DFT results

formula & space group & functional & remark & top zone-centre optical mode [cm^-1] \\
\hline
Ge$_{3}$Te$_{4}$ & R$\bar{3}$m & rVV10 & without LO-TO splitting & 181 \\
Cu$_{7}$Au$_{6}$ & R$\bar{3}$m & MACE-MPA-0 (machine-learned potential) & without LO-TO splitting & 265 \\
Pt5Ni4 & C2/m & PBEsol & without LO-TO splitting & 223 \\
In$_{2}$AgNi$_{2}$ & P$\bar{3}$m1 & PET-OMat-S (machine-learned potential) & without LO-TO splitting & 214 \\
BiIn$_{3}$Te$_{4}$ & I4/mmm & PBEsol & without LO-TO splitting & 107 \\
MnBaP & P4/nmm & SevenNet-l3i5 (machine-learned potential) & doubtful: it relaxed to a cell whose proportions differ from the given one's by over 8%; without LO-TO splitting & 357 \\
NaH$_{2}$I & P2$_{1}$/m & PET-MAD-S 1.6+D3(BJ) (machine-learned potential) & doubtful; without LO-TO splitting & 4362 \\
Ga$_{4}$In$_{2}$Te$_{3}$S$_{3}$ & Cm & rVV10 & without LO-TO splitting & 302 \\
Al$_{3}$InAsSb$_{3}$ & Cm & PET-OMAD-S (machine-learned potential) & without LO-TO splitting & 340 \\
Sn$_{2}$AgSe$_{3}$ & Immm & PBEsol & without LO-TO splitting & 141 \\
LaCu3P2 & C2/m & MACE-MPA-0 (machine-learned potential) & without LO-TO splitting & 310 \\
NiPdCo$_{2}$ & P$\bar{6}$m2 & PBEsol & without LO-TO splitting & 306 \\
AlCoRuTi & F$\bar{4}$3m & SevenNet-0 (machine-learned potential) & without LO-TO splitting & 273 \\
In$_{2}$Pd$_{4}$La & I4/mmm & PBEsol & without LO-TO splitting & 228 \\
Sc2SnN & R-3m & SevenNet-l3i5 (machine-learned potential) & without LO-TO splitting & 410 \\
Co$_{6}$Ti$_{2}$B & Fm$\bar{3}$m & PET-OMat-S (machine-learned potential) & without LO-TO splitting & 697 \\